First-principles data

Formula; Symmetry; Case; Theory; Remark; Result
the reaction Ir(acac)3* + O* → Ir(acac)2* + CH3C(O)2CHC(CH3)O* on Ir(100); -; acac: acetylacetonate; r2SCAN+rVV10//rev-vdW-DF2; this method puts whole depositions too far uphill; reaction energy (each species adsorbed separately) -2.26 eV
ferroelectric orthorhombic hafnium oxide; -; Al_{Hf}-V_{O} pair, charge +2, spin 1/2, on the O site with 4 Hf at a mean 2.18 Å, about C1 symmetry, nucleus: Hf with 7 O at 2.04 to 2.50 Å, 2.5 Å from the atom with the most spin; r2SCAN on HSE06 geometries; the electron may be partly the host's own; net spin on the atom (in its Voronoi cell) -0.005 electrons
La-doped InGaZnO₄ (R3m, 11.1% of Zn sites substituted, 1.4×10²¹ cm⁻³); -; host crystal with unmixed Ga and Zn layers at its undoped r2SCAN lattice constants, regularly spaced neutral dopants, without spin-orbit effects; DFT-r2SCAN; not checked against measurements; Fermi level above the conduction band edge (undoped host with as many electrons in jellium) 1.344 eV
titanium; P6₃/mmc; isolated [0001] wire in vacuum, 1.07 nm in diameter,, 24-atom repeat unit; DFT-r2SCAN; "magnetic here, unlike the bulk, perhaps spuriously; functionals differ widely on its moments"; "largest atomic magnetic moment 1.09 μB; lowest atomic magnetic moment (negative if opposed to the largest) -1.08 μB; net sum of the atomic magnetic moments (per 24-atom cell) 0.03 μB"
pre-reactive complex for gas-phase ligand exchange between Ti(CH₃)Cl₃ and AlH(CH₃)₂ to form TiH(CH₃)Cl₂ and Al(CH₃)₂Cl; -; singlet spin state; ωB97X-D3(BJ); -; "entropy at 298 K and 1 bar relative to the separated reactants -178.3 J/(mol K); Ti-Al distance (additional bond between the two reactants) 2.81 Å; Ti-Al Mayer bond order (additional bond between the two reactants) 0.29; C-Al distance (additional bond between the two reactants) 2.18 Å; C-Al Mayer bond order (additional bond between the two reactants) 0.45; H-Al distance (additional bond between the two reactants) 2.00 Å"
gallium nitride; -; Li_{Ga}-Sc_{Ga} pair, charge -2, Cs symmetry, local vibrational mode: the 6th highest of 9, mainly a stretch of N-Li, in a phonon gap; DFT-r2SCAN; -; "share of the mode's kinetic energy (on the defect's Li) 0.47; share of the mode's kinetic energy (on an N 2.05 Å from the defect's Li) 0.36; share of the mode's kinetic energy (on an N 2.03 Å from the defect's Li) 0.05; angle of the motion from the c axis (for the defect's Li) 44 degrees"
gas-phase protolysis Ti(CH3)2Cp2 + HCOOH → Ti(HCOO)(CH3)Cp2 + CH4; -; -; transition-state theory with Eckart tunneling on ωB97M-V//ωB97X-D3(BJ); this method missed its lab check on rates; "log10 of the rate constant in cm³ molecule⁻¹ s⁻¹ (100 °C, high-pressure limit) -20.7; log10 of the rate constant in cm³ molecule⁻¹ s⁻¹ (200 °C, high-pressure limit) -19.6; log10 of the rate constant in cm³ molecule⁻¹ s⁻¹ (300 °C, high-pressure limit) -18.8; log10 of the rate constant in cm³ molecule⁻¹ s⁻¹ (400 °C, high-pressure limit) -18.2"
gas-phase protolysis Pt(CH3)3Cp + HI → Pt(CH3)3I + CpH; -; -; ωB97M-V//ωB97X-D3(BJ); this method missed its lab check on transition metals' reaction enthalpies; "reaction enthalpy at 298 K 16.9 kJ/mol; Gibbs energy of reaction at 100 °C and 1 bar 3.7 kJ/mol; Gibbs energy of reaction at 200 °C and 1 bar 0.5 kJ/mol; Gibbs energy of reaction at 300 °C and 1 bar -2.5 kJ/mol; Gibbs energy of reaction at 400 °C and 1 bar -5.3 kJ/mol"
SiO₂ on polar-face Al₀.₂₅Ga₀.₇₅N; -; "Ga atom (bonded to 3 N at 2.01 to 2.03 Å; 0.0 Å from the defect's centre; 0.5 Å into the Al0.25Ga0.75N from the interface at the metal face (0001) of Al0.25Ga0.75N) at a Ga dangling bond (backed by three N) (charge 0; spin moment 1 μB; 0.5 Å into the Al0.25Ga0.75N from the interface at the metal face (0001) of Al0.25Ga0.75N) in a stack"; PBEsol ΔSCF on HSE06 geometries; "atoms' shifts narrowly missed their lab check; one small model of the interface; the mean of any spin-split line"; core-level Ga 2p binding-energy shift (relative to the mean line inside the Al0.25Ga0.75N without the defect) -0.22 eV
the transition state of the gas-phase protolysis Sn(CH3O)3(CH3) + CH3OH → Sn(CH3O)4 + CH4; -; singlet path; ωB97X-D3(BJ); -; "Sn-C distance (breaking bond) 2.36 Å; Sn-C Mayer bond order (breaking bond) 0.68; H-O distance (breaking bond) 1.23 Å; H-O Mayer bond order (breaking bond) 0.40; Sn-O distance (forming bond) 2.11 Å; Sn-O Mayer bond order (forming bond) 0.51"
sinoite (disilicon dinitride oxide); -; Feᵢ, in the lowest-energy configuration along its migration path; DFT-r2SCAN; "the supercell may bias an open shell's anisotropy; not checked against measurements"; "lowest principal value of the elastic dipole (positive if it expands the crystal) (charge +2, Fermi level at the valence band top) -12.5 eV; middle principal value of the elastic dipole (positive if it expands the crystal) (charge +2, Fermi level at the valence band top) -11.0 eV; highest principal value of the elastic dipole (positive if it expands the crystal) (charge +2, Fermi level at the valence band top) -7.6 eV"
indium gallium oxide (amorphous, 3 In per 1 Ga); -; "O atom (bonded to 3 In and 1 Ga; 3.84 Å from the defect) at interstitial H (charge -1; as a hydroxyl; nearest metals In at 2.4 Å, In at 2.6 Å, In at 2.8 Å, In at 2.8 Å and In at 3.5 Å)"; DFT-r2SCAN; "such values missed their lab check; a learned potential made the glass; it may ionize in a larger cell; metals trap two of the electrons, and in HSE06 such forms are almost never as stable as charge +1; includes a lasting rearrangement of the glass"; "quadrupole coupling C_Q of ¹⁷O 2.05 MHz; field-gradient asymmetry η 0.73"
titanium trialuminide; I4/mmm; chemical (antisite) disorder, D022 ordering, S = 0.00 on a scale where 1 is full order and 0 complete disorder, spin-polarized from parallel moments, frozen ions, averaged over all directions, 1/ρ = 1/ρ↑ + 1/ρ↓; LDA + Kubo-Greenwood on PBEsol geometries; "not checked against measurements; spin mixing could raise it; a cell changed shape, which a film might not allow; relaxed without spin"; residual resistivity 113 μΩ cm
wurtzite AlN; P63mc; Li on Al's site next to interstitial H, charge 0, spin 1/2, about Cs symmetry, nucleus: Al with 4 N at 1.87 to 1.93 Å and 1 Li at 2.62 Å, 1.93 Å from the atom with the most spin; PBEsol on HSE06 geometries; the isotropic part lacks core polarization; "isotropic ²⁷Al hyperfine coupling a -16.9 MHz; axial ²⁷Al hyperfine coupling b (A∥ = a + 2b) 0.97 MHz"
CH₃C(O)OOH + Si(OH)₂(CH₃)(OSiH₃) reaction yielding CH₃COOH + Si(OH)₂(OCH₃)(OSiH₃) in water; -; non-ionized species at 1 mol·L⁻¹ in pure water, solvent not modeled explicitly; PBE0-D3(BJ)/SMD//B3LYP-D4; checked against only a few measurements; Gibbs energy of reaction at 25 °C -321.6 kJ/mol
wurtzite AlN with 16.7% Zn and 16.7% Hf on the cation sublattice; -; film orientation (0001), biaxial strain -1%, one Al₃₂Zn₈Hf₈N₄₈ SQS, switching path: uniform, via layered hexagonal; DFT (LDA); "the same calculation in r2SCAN+rVV10 missed its lab check; real films switch at far lower fields"; "intrinsic coercive field from the path's steepest slope (forward) 30.4 MV/cm; intrinsic coercive field from the path's steepest slope (backward) 30.4 MV/cm"
beta-gallium oxide; C2/m; Li_{Ga}-N_{O} pair, charge 0, spin 1/2, on the O site with 3 Ga at a mean 1.91 Å and the Ga site with 6 O at a mean 2.00 Å, about C1 symmetry, nucleus: Ga with 4 O at 1.80 to 1.96 Å, 2.78 Å from the atom with the most spin; DFT-HSE06; -; "quadrupole coupling eQVzz/h of ⁶⁹Ga 45.5 MHz; field-gradient asymmetry η 0.21; net spin on the atom (in its Voronoi cell) 0.000 electrons; net s spin on the atom (in its PAW sphere) -0.001 electrons; net p spin on the atom (in its PAW sphere) -0.001 electrons; net d spin on the atom (in its PAW sphere) 0.001 electrons"
the sublimation Ga2(C5H4N)2(Me)4(s) → Ga2(C5H4N)2(Me)4(g) (C5H4N has SMILES [c-]1ccccn1); -; molecular crystal, space group C2/c, 4 formula units per primitive cell, an ordered model of a disordered crystal; rev-vdW-DF2; this method missed its lab check on differences between like compounds; change in zero-point energy on sublimation -2.8 kJ/mol
Ag(111) + 4.6 Br/nm² (adsorbed on the bare surface); -; reaction Br(g) → Br(surface), 0.86 nm² supercell; r2SCAN+rVV10; this method missed its lab check; mean reaction energy (from zero up to this coverage) -3.14 eV
zinc blende silicon carbide; -; Ag_{Si}, 3C polytype, charge 0, spin 3/2, about Td symmetry, nucleus: Ag with 4 C at 2.14 Å, part of the defect and with the most spin; DD-PBE0 on HSE06 geometries; "transition-metal guests' couplings missed their lab check; the orbital term is left out, and may be large"; axial ¹⁰⁷Ag hyperfine coupling b (A∥ = a + 2b) 0.00 MHz
Si–C bond-breaking reaction between H2O and the organosilicate low-k model compound Si(OH)₃-CH₃ in the aqueous phase; -; no further explicit solvent waters, etchant at 1 M, direct pathway, no adduct; ωB97M-V/SMD//B3LYP-D4; this method missed its lab check; "gas-phase electronic part of the Gibbs energy barrier at 25 °C 158.5 kJ/mol; continuum solvation part of the Gibbs energy barrier at 25 °C 21.6 kJ/mol; zero-point part of the Gibbs energy barrier at 25 °C 2.1 kJ/mol; thermal enthalpy part of the Gibbs energy barrier at 25 °C -5.4 kJ/mol; entropic (-TΔS) part of the Gibbs energy barrier at 25 °C 33.6 kJ/mol"
bare bixbyite Y2O3(111); -; "surface Y atom (bonded to 5 O, and to Br of the adsorbate; 0.9 Å below the adsorbate-free surface's top heavy atom; one of 3 alike) beside reacted HBr (split into Br (on Y) and H (on O)), coverage 0.52 per nm²"; HSE06 ΔSCF on r2SCAN+rVV10 geometries; "its lab check passed, but had no case like this; other products may be lower; less sure for a transition metal in a compound"; core-level Y 3d5/2 binding-energy shift (relative to the substrate's own line) 0.29 eV
the reaction MoCl4* + B* → MoCl3* + BCl* on Mo(321) precovered with 16.2 B per nm²; -; 1.11 nm² cell; optB88-vdW//rev-vdW-DF2; "the same calculation in rev-vdW-DF2 missed its lab check on clean surfaces' barriers; a pose with a barely broken bond is lower; an adsorbed state may be short-lived; it may split as it lands; the search may have missed a lower arrangement of the layer; only an estimate, as no saddle converged"; activation barrier from the separately adsorbed reactants 0.06 eV
reaction Al(acac)(CH3)* → Al(CH3)* + acac* on Al/Cu-terminated η2-CuAl(001) (axes b < c < a); -; acac: acetylacetonate; harmonic transition-state theory on RPBE//rev-vdW-DF2; -; "log10 of the forward rate constant in s⁻¹ (200 °C) 1.3; log10 of the forward rate constant in s⁻¹ (300 °C) 3.8; log10 of the forward rate constant in s⁻¹ (400 °C) 5.5; log10 of the backward rate constant in s⁻¹ (300 °C, per site at unit coverages) 6.9"